First-principles data

tetragonal Cs2SrCdAs2 [P-4m2] was studied in MS2, where its calculated electronic band gap equals 0.89 eV.
Within PBEsol, the (11-20) surface of Nb4V2Mo3 [P-3m1] (4.5 Å film) is found to have a calculated electronic band gap of 0.00 eV.
orthorhombic TaNb2Mo3 [Amm2] was studied in PBEsol, where its calculated electronic band gap equals 0.00 eV.
Within HSE06, hexagonal nickel carbide (Ni3C) [P6322] is found to have a calculated electronic band gap of 0.00 eV.
orthorhombic BaAg2Sn2 [Fmmm] was studied in AM05, where its calculated electronic band gap equals 0.00 eV.
Within r2SCAN+SOC, the (11-20) surface of Ru5RhPt2 [P3m1] (6.8 Å film) is found to have a calculated electronic band gap of 0.00 eV.
Within vdW-DF2, cubic Cs2MnCl6 [Fm-3m] is found to have a calculated electronic band gap of 1.52 eV.
Within HSE03+SOC, the (010) facet of monoclinic TaNbMoP3 [Cm] (9.8 Å thick) is found to have a calculated electronic band gap of 0.00 eV.
Within PBEsol, a film, in (11-20) orientation, of SrBiO3 (thickness ≈ 12 Å, indices referred to the ordered cell, Se substituted for the outermost O) is found to have a calculated electronic band gap of 0.87 eV.
Within r2SCAN, the (10-10) facet of hexagonal YNi2Ge [P63/mmc] (7.0 Å thick) is found to have a calculated electronic band gap of 0.00 eV.
trigonal BaTiAsPO8 [P3] was studied in mBJ, where its calculated electronic band gap equals 3.81 eV.
monoclinic Cs2SrZn2S4 [C2/m] was studied in HSE06, where its calculated electronic band gap equals 3.55 eV.
Within HSEsol, orthorhombic Zr3Fe [Cmcm] is found to have a calculated electronic band gap of 0.00 eV.
The (001) facet of cubic CaAlF6 [Fm-3m] (12.1 Å thick) was studied in r2SCAN-L, where its calculated electronic band gap equals 0.00 eV.
Within MGGAC, Zn4SiGeO8 [I-4] is found to have a calculated electronic band gap of 3.15 eV.
The (001) facet of tetragonal FePt2 [I4/mmm] (17.0 Å thick) was studied in HSE12s, where its calculated electronic band gap equals 0.00 eV.
Within MS-PBEl, tetragonal Na2RaSnSe4 [I-42m] is found to have a calculated electronic band gap of 2.27 eV.
tetragonal Y2ZrP3 [I4/mmm] was studied in HSEsol+SOC, where its calculated electronic band gap equals 0.00 eV.
Within HSE06, the (010) facet of monoclinic La2NiRuO6 [P21/c] (5.6 Å thick) (remark: doubtful: the run may have ended in a false, metastable or unconverged electronic or spin state) is found to have a calculated electronic band gap of 2.20 eV.
hexagonal CaSb [P63/mmc] was studied in HISS, where its calculated electronic band gap equals 0.00 eV.
Within HISS, the (010) facet of monoclinic InAl2P3 [Cc] (11.9 Å thick) is found to have a calculated electronic band gap of 2.33 eV.
pyrochlore lutetium stannate was studied in WC, where its calculated electronic band gap equals 2.71 eV.
monoclinic ScTiPd3Au4 [Cm] was studied in HSE06, where its calculated electronic band gap equals 0.00 eV.
Within r2SCAN, the (100) facet of tetragonal ZrAg2 [I4/mmm] (5.3 Å thick) is found to have a calculated electronic band gap of 0.00 eV.